Simulation summary

perovskite CaTiO₃ with 2 Ca replaced by Bi and 2 Ti by Sc in a supercell of 8 formula units (one SQS realization, zero-stress geometry, s.g. P1) was studied in r2SCAN+rVV10 (remark: not checked against measurements), where its mean scandium–ligand distance equals 2.070 Å, its minimum bond length around Sc equals 2.017 Å, its ECoN(Sc) equals 5.9, its largest Sc displacement magnitude u_max from ideal positions equals 0.12 Å and its largest O displacement magnitude u_max from ideal positions equals 0.66 Å.